Computed values

Calculations on antipolar orthorhombic (Pbca) HfO2 with Al on 12.5% of the cation sites, Ce on 6.25% of the cation sites and compensating vacancies on 3.12% of the O sites (stress-free, one quasi-random Hf26Al4Ce2O62 cell) with r2SCAN (remark: not checked against measurements) yield a min(a_pc, b_pc, c_pc) of 5.015 angstrom, a b_pc (a_pc ≤ b_pc ≤ c_pc) of 5.055 angstrom and a max(a_pc, b_pc, c_pc) of 5.163 angstrom.
Calculations on polar orthorhombic Hf₀.₅Zr₀.₅O₂ (space group 29) with a cation-site Ge fraction of 6.25% (epitaxially strained to the (001) plane of the polar phase at -2% biaxial strain, in its own lowest-energy orientation, single Hf₁₅Zr₁₅Ge₂O₆₄ SQS) with r2SCAN (remark: not checked against measurements) yield a min(a_pc, b_pc, c_pc) of 4.928 angstrom, a b_pc (a_pc ≤ b_pc ≤ c_pc) of 5.196 angstrom and a max(a_pc, b_pc, c_pc) of 5.317 angstrom.
Calculations on charge-compensated Zn-doped tetragonal ZrO₂ (P42/nmc) with Zn on 3.12% of cation sites and vacancies on 1.56% of O sites (epitaxially strained to the (001) plane of the polar phase at -2% biaxial strain, in its own lowest-energy orientation, single Zr₃₁ZnO₆₃ SQS) with PBEsol (remark: not checked against measurements) yield a min(a_pc, b_pc, c_pc) of 4.948 angstrom, a b_pc (a_pc ≤ b_pc ≤ c_pc) of 5.146 angstrom and a max(a_pc, b_pc, c_pc) of 5.191 angstrom.
With r2SCAN+rVV10, we obtain for orthorhombic antipolar ZrO₂ (space group No. 61, Pbca) containing yttrium on 6.25% and tantalum on 6.25% of its cation sites (epitaxially strained to the (001) plane of the polar phase at +2% biaxial strain, in its own lowest-energy orientation, single Zr₂₈Y₂Ta₂O₆₄ SQS) (remark: not checked against measurements) a min(a_pc, b_pc, c_pc) of 4.958 angstrom, a b_pc (a_pc ≤ b_pc ≤ c_pc) of 5.170 angstrom and a max(a_pc, b_pc, c_pc) of 5.379 angstrom.
With r2SCAN, we obtain for antipolar orthorhombic (Pbca) Hf0.5Zr0.5O2 with Mg on 3.12% of the cation sites and compensating vacancies on 1.56% of the O sites (clamped to the polar phase's (001) plane at 0% biaxial strain, in its own lowest orientation, one quasi-random Zr16Hf15MgO63 cell) (remark: not checked against measurements) a min(a_pc, b_pc, c_pc) of 5.049 angstrom, a b_pc (a_pc ≤ b_pc ≤ c_pc) of 5.079 angstrom and a max(a_pc, b_pc, c_pc) of 5.258 angstrom.
With PBEsol, we obtain for tetragonal (P42/nmc) ZrO2 with Ge on 3.12% of the cation sites and uncompensated vacancies on 1.56% of the O sites (stress-free, one quasi-random Zr31GeO63 cell) (remark: not checked against measurements) a min(a_pc, b_pc, c_pc) of 5.069 angstrom, a b_pc (a_pc ≤ b_pc ≤ c_pc) of 5.069 angstrom and a max(a_pc, b_pc, c_pc) of 5.172 angstrom.
Calculations on charge-compensated Sb-doped tetragonal ZrO₂ (P42/nmc) with Sb on 18.8% of cation sites and vacancies on 4.69% of O sites (stress-free, Zr₂₆Sb₆O₆₁ SQS supercell, one configuration) with LDA (remark: not checked against measurements; the tetragonal cell is distorted, and is tetragonal only on average) yield a min(a_pc, b_pc, c_pc) of 5.086 angstrom, a b_pc (a_pc ≤ b_pc ≤ c_pc) of 5.093 angstrom and a max(a_pc, b_pc, c_pc) of 5.169 angstrom.
With r2SCAN, we obtain for tetragonal (P42/nmc) Hf0.5Zr0.5O2 with Gd on 6.25% of the cation sites and compensating vacancies on 1.56% of the O sites (stress-free, one quasi-random Hf15Zr15Gd2O63 cell) (remark: not checked against measurements; the tetragonal cell has distorted in this method) a min(a_pc, b_pc, c_pc) of 5.112 angstrom, a b_pc (a_pc ≤ b_pc ≤ c_pc) of 5.116 angstrom and a max(a_pc, b_pc, c_pc) of 5.199 angstrom.
Calculations on tetragonal (P42/nmc) HfO₂ co-doped with Y on 6.25% and Sc on 6.25% of the cation sites, with compensating vacancies on 3.12% of the O sites (stress-free, Hf₂₈Y₂Sc₂O₆₂ SQS supercell, one configuration) with r2SCAN+rVV10 (remark: not checked against measurements; the tetragonal cell is distorted, and is tetragonal only on average) yield a min(a_pc, b_pc, c_pc) of 5.091 angstrom, a b_pc (a_pc ≤ b_pc ≤ c_pc) of 5.093 angstrom and a max(a_pc, b_pc, c_pc) of 5.121 angstrom.
Calculations on t-phase Hf₀.₅Zr₀.₅O₂ (space group P42/nmc) with 12.5 cation% Gd and 12.5 cation% Ta (stress-free, Hf₁₂Zr₁₂Gd₄Ta₄O₆₄ SQS supercell, one configuration) with r2SCAN+rVV10 (remark: not checked against measurements) yield a min(a_pc, b_pc, c_pc) of 5.108 angstrom, a b_pc (a_pc ≤ b_pc ≤ c_pc) of 5.119 angstrom and a max(a_pc, b_pc, c_pc) of 5.196 angstrom.
With LDA, we obtain for Ga:Hf₀.₅Zr₀.₅O₂ in the antipolar Pbca phase, 6.25 cation% Ga, with compensating V_O on 1.56% of O sites (epitaxially strained to the (111) plane of the polar phase at +3% biaxial strain, in its own lowest-energy orientation, single Hf₁₅Zr₁₅Ga₂O₆₃ SQS) (remark: not checked against measurements) a min(a_pc, b_pc, c_pc) of 5.030 angstrom, a b_pc (a_pc ≤ b_pc ≤ c_pc) of 5.073 angstrom and a max(a_pc, b_pc, c_pc) of 5.228 angstrom.
Calculations on charge-compensated Ga-doped tetragonal HfO₂ (P42/nmc) with Ga on 18.8% of cation sites and vacancies on 4.69% of O sites (stress-free, Hf₂₆Ga₆O₆₁ SQS supercell, one configuration) with HSE06 (remark: not checked against measurements; the tetragonal cell is distorted, and is tetragonal only on average) yield a min(a_pc, b_pc, c_pc) of 5.042 angstrom, a b_pc (a_pc ≤ b_pc ≤ c_pc) of 5.073 angstrom and a max(a_pc, b_pc, c_pc) of 5.162 angstrom.
Calculations on antipolar orthorhombic (Pbca) Hf0.5Zr0.5O2 with Sn on 6.25% of the cation sites and uncompensated vacancies on 1.56% of the O sites (stress-free, one quasi-random Hf15Zr15Sn2O63 cell) with LDA (remark: not checked against measurements) yield a min(a_pc, b_pc, c_pc) of 4.959 angstrom, a b_pc (a_pc ≤ b_pc ≤ c_pc) of 5.028 angstrom and a max(a_pc, b_pc, c_pc) of 5.200 angstrom.
With LDA, we obtain for Ti-doped Pbcn HfO₂ (9.38 cat.% Ti) (stress-free, Hf₂₉Ti₃O₆₄ SQS supercell, one configuration) (remark: not checked against measurements) a min(a_pc, b_pc, c_pc) of 4.854 angstrom, a b_pc (a_pc ≤ b_pc ≤ c_pc) of 5.113 angstrom and a max(a_pc, b_pc, c_pc) of 5.615 angstrom.
With r2SCAN+rVV10, we obtain for monoclinic P21/c ZrO₂ with 12.5% cation-site Yb doping and 3.12% of O sites vacant for charge compensation (stress-free, Zr₂₈Yb₄O₆₂ SQS supercell, one configuration) (remark: not checked against measurements) a min(a_pc, b_pc, c_pc) of 5.169 angstrom, a b_pc (a_pc ≤ b_pc ≤ c_pc) of 5.244 angstrom and a max(a_pc, b_pc, c_pc) of 5.301 angstrom.
With PBEsol, we obtain for Sc:Hf₀.₅Zr₀.₅O₂ in the antipolar Pbca phase, 6.25 cation% Sc, with compensating V_O on 1.56% of O sites (epitaxially strained to the (001) plane of the polar phase at -1% biaxial strain, in its own lowest-energy orientation, single Hf₁₅Zr₁₅Sc₂O₆₃ SQS) (remark: not checked against measurements) a min(a_pc, b_pc, c_pc) of 4.984 angstrom, a b_pc (a_pc ≤ b_pc ≤ c_pc) of 5.094 angstrom and a max(a_pc, b_pc, c_pc) of 5.181 angstrom.
Calculations on Sr:HfO₂ in the antipolar Pbca phase, 9.38 cation% Sr, with compensating V_O on 4.69% of O sites (stress-free, Hf₂₉Sr₃O₆₁ SQS supercell, one configuration) with LDA (remark: not checked against measurements) yield a min(a_pc, b_pc, c_pc) of 4.982 angstrom, a b_pc (a_pc ≤ b_pc ≤ c_pc) of 5.088 angstrom and a max(a_pc, b_pc, c_pc) of 5.212 angstrom.
With r2SCAN+rVV10, we obtain for monoclinic P21/c Hf₀.₅Zr₀.₅O₂ with 12.5% cation-site Nd doping and 3.12% of O sites vacant for charge compensation (stress-free, Hf₁₄Zr₁₄Nd₄O₆₂ SQS supercell, one configuration) (remark: not checked against measurements) a min(a_pc, b_pc, c_pc) of 5.178 angstrom, a b_pc (a_pc ≤ b_pc ≤ c_pc) of 5.245 angstrom and a max(a_pc, b_pc, c_pc) of 5.325 angstrom.
With PBEsol, we obtain for monoclinic (P21/c) ZrO2 with V on 12.5% of the cation sites and compensating vacancies on 3.12% of the cation sites (stress-free, one quasi-random Zr27V4O64 cell) (remark: not checked against measurements) a min(a_pc, b_pc, c_pc) of 5.090 angstrom, a b_pc (a_pc ≤ b_pc ≤ c_pc) of 5.145 angstrom and a max(a_pc, b_pc, c_pc) of 5.335 angstrom.
Calculations on monoclinic P21/c HfO₂ with 6.25% cation-site Ca doping and 3.12% of O sites vacant for charge compensation (epitaxially strained to the (111) plane of the polar phase at +2% biaxial strain, in its own lowest-energy orientation, single Hf₃₀Ca₂O₆₂ SQS) with PBEsol (remark: not checked against measurements) yield a min(a_pc, b_pc, c_pc) of 4.965 angstrom, a b_pc (a_pc ≤ b_pc ≤ c_pc) of 5.125 angstrom and a max(a_pc, b_pc, c_pc) of 5.298 angstrom.
With r2SCAN, we obtain for monoclinic (P21/c) HfO2 with Al on 6.25% of the cation sites and compensating vacancies on 1.56% of the O sites (clamped to the polar phase's (001) plane at -1% biaxial strain, in its own lowest orientation, one quasi-random Hf30Al2O63 cell) (remark: not checked against measurements) a min(a_pc, b_pc, c_pc) of 4.960 angstrom, a b_pc (a_pc ≤ b_pc ≤ c_pc) of 5.191 angstrom and a max(a_pc, b_pc, c_pc) of 5.306 angstrom.
With LDA, we obtain for the antipolar Pbca polymorph of HfO₂ containing 3.12% gadolinium in its cation sublattice and 1.56% fluorine in its anion sublattice (stress-free, Hf₃₁GdO₆₃F SQS supercell, one configuration) (remark: not checked against measurements) a min(a_pc, b_pc, c_pc) of 4.962 angstrom, a b_pc (a_pc ≤ b_pc ≤ c_pc) of 5.016 angstrom and a max(a_pc, b_pc, c_pc) of 5.186 angstrom.
With r2SCAN, we obtain for orthorhombic antipolar HfO₂ (space group No. 61, Pbca) containing scandium on 3.12% and niobium on 3.12% of its cation sites (stress-free, Hf₃₀ScNbO₆₄ SQS supercell, one configuration) (remark: not checked against measurements) a min(a_pc, b_pc, c_pc) of 5.000 angstrom, a b_pc (a_pc ≤ b_pc ≤ c_pc) of 5.059 angstrom and a max(a_pc, b_pc, c_pc) of 5.224 angstrom.
With r2SCAN+rVV10, we obtain for tetragonal (P42/nmc) ZrO2 with Yb on 18.8% of the cation sites and compensating vacancies on 4.69% of the O sites (stress-free, one quasi-random Zr26Yb6O61 cell) (remark: not checked against measurements; nearer to cubic than to tetragonal) a min(a_pc, b_pc, c_pc) of 5.127 angstrom, a b_pc (a_pc ≤ b_pc ≤ c_pc) of 5.128 angstrom and a max(a_pc, b_pc, c_pc) of 5.134 angstrom.